First-principles data

LAK on r2SCAN geometries gives an O atom (bonded to 1 Ga and 2 Zn at 1.86 to 1.98 Å) in underdense amorphous InGaZnO4 of density 5.53 g/cm³ (pristine, quenched model 5) (remark: such values missed their lab check; a learned potential made the glass) a quadrupole coupling C_Q of ¹⁷O of 4.54 MHz.